Simulation summary

[r2SCAN meta-GGA] WLa6O12 (R-3), (0001) facet: ionization potential = 5.53 eV